DFT results

Compound; Symmetry; System; Theory; Result
hexagonal La2O3; -; H_i; r2SCAN meta-GGA; "distance between H and its nearest neighbor O in the +1 charge state 0.98 angstrom; distance between H and its nearest neighbor O in the -1 charge state 2.56 angstrom"
Mg1 O1; Fm-3m; H_i; HSE06 hybrid DFT; "distance between H and its nearest neighbor O in the +1 charge state 0.97 angstrom; distance between H and its nearest neighbor Mg in the -1 charge state 1.77 angstrom"
rhombohedral YOF; -; H_F; r2SCAN meta-GGA; "distance between H and its nearest neighbor O in the +2 charge state 0.97 angstrom; hydrogen displacement from the lattice site in the +2 charge state 1.99 angstrom; distance between H and its nearest neighbor Y in the -1 charge state 2.33 angstrom; hydrogen displacement from the lattice site in the -1 charge state 0.04 angstrom; distance between H and its nearest neighbor Y in the -2 charge state 2.31 angstrom; hydrogen displacement from the lattice site in the -2 charge state 0.03 angstrom"